First-principles data

Task: estimate the a mean-field microkinetic model on r2SCAN+rVV10//rev-vdW-DF2 (worse than guessing on published processes) result for thermal ALD of Mo on Mo(111) using MoCl₄ and NH₃ (doses: 10 Pa for 2 s then 100 Pa for 10 s, with 5 s purges) (remark: this model missed its lab check; saturation is unsure, as dense layers rebuild the surface; self-limited growth).
Answer: net per-cycle Mo growth at 400 °C 0.50 atoms/nm²